DFT results

When Nb2Mn3Ir (P6_3/mmc) (j: 1.0, double counting: fixed, bands: r2scan, kelvin: 600) is calculated with r2SCAN+DMFT at 600 K with J = 1 eV and a fixed double counting, the relative change in resistivity for a tenfold reduction in the assumed scattering rate is 3 %, the thermoelectric power factor S²σ of the paramagnetic phase at 600 K from DMFT is 0.2 μW/(cm K²) and the paramagnetic-state electron thermal conductivity at 600 K from dynamical mean-field theory is 12.7 W/mK.

We ran r2SCAN+rVV10 on Nd6MgS8 (Fm-3m) and found that its formation energy is -2.3 eV/atom.

When Sr2Bi2Te5 (P-3m1) is calculated with r2SCAN+rVV10, the total magnetic moment per atom is 0.0 μB/atom.

We ran Boltzmann equation in r2SCAN+rVV10, with Li's mass set to 107.9 on LiAlTe2 (I-42d) (temperature: 300, mass of: Li, mass: 107.9) and found that its relative coherence contribution to the lattice thermal conductivity at 300 K (BTE, r2SCAN, one element's mass changed) is 2.79 %, its four-phonon contribution to the total scattering rate of heat-carrying phonons at 300 K with one element's mass modified (BTE, r2SCAN) is 13.3 %, its phonon mean free path at 50% cumulative lattice thermal conductivity at 300 K (BTE, r2SCAN, one element's mass changed) is 101.0 nm, its lattice thermal conductivity along the a axis at 300 K from the Boltzmann transport equation in r2SCAN with the atomic mass of one element changed is 2.65 W/mK, its b-direction κph at 300 K from the Peierls–Boltzmann equation at the r²SCAN level, with one element assigned a different atomic mass is 2.65 W/mK and its phonon thermal conductivity in the c direction at 300 K from the BTE with r2SCAN force constants and one element assigned a different mass is 3.03 W/mK.